Calculated properties

We ran hybrid DFT (HSE06) on interstitial H (charge 0; as H on metal; nearest metals Zn at 1.8 Å, Ga at 2.0 Å, Zn at 2.7 Å, In at 3.1 Å and Ga at 3.1 Å) in InGaZnO$_{4}$ (amorphous, quench rate = 270 K/ps) (remark: not checked against measurements; a learned potential made the glass; the structure isn't a minimum in HSE06) and found that its energy relative to the mean of the two neighbouring charge states (positive if this form is never stable, counting only the hydride at -1) is 2.22 eV. When an O vacancy with one H 2.9 Å away (charge 0; as H on metal; the missing O was bonded to 2 In, 1 Ga and 1 Zn; the metals nearest to the vacant site are Ga at 1.6 Å, In at 2.2 Å, In at 2.3 Å, Zn at 2.4 Å and Ga at 3.2 Å) in amorphous In-Ga-Zn-O (In:Ga:Zn = 3:1:1) is calculated with hybrid DFT (HSE06) (remark: not checked against measurements; a learned potential made the glass; the structure isn't a minimum in HSE06; it may ionize in a larger cell), the energy relative to the mean of the two neighbouring charge states (positive if this form is never stable) is 1.30 eV. When an O vacancy (charge +1; the missing O was bonded to 2 In and 2 Ga; nearest metals Ga at 1.8 Å, Ga at 1.9 Å, In at 2.6 Å, In at 2.9 Å and Ga at 3.4 Å) in amorphous In-Ga-O with In:Ga = 2:1 is calculated with hybrid DFT (HSE06) (remark: not checked against measurements; a learned potential made the glass), the energy relative to the mean of the two neighbouring charge states (positive if this form is never stable) is 2.12 eV.